DFT results

When As substituting for Se at the Se core of a 30° Shockley partial in ZnSe (F4̄3m, cubic) (1/6⟨112⟩ Burgers vector, ⟨110⟩ line direction, (111) glide plane, lowest-energy core among those tried, defects 16.0 Å apart along the line) is calculated with r2SCAN, the distance from As to its nearest atom (in the bulk, charge -1) is 2.36 Å and the Löwdin charge of As (in the bulk, charge -1) is -1.46 e.